When monoclinic Ga2O3 (gallia) in C2/m (β-Ga2O3 type, a > c > b, monoclinic angle 104°, [101] tension, other stress components relaxed) is calculated with r2SCAN, the shortest Ga-O distance (among the unstrained crystal's neighbours, at the highest stress) is 1.84 Å and the longest Ga-O distance (among the unstrained crystal's neighbours, at the highest stress) is 2.28 Å. When gaseous [Ga(OtBu)3]2 is calculated with PBE0-D3(BJ), the shortest Ga-O distance (centre to ligand) is 1.785 Å, the longest Ga-O distance (centre to ligand) is 1.926 Å, the intrinsic atomic orbital charge on the central Ga is 1.13 e, the Bader charge on the central Ga is 1.96 e and the distance between the two central atoms is 2.932 Å.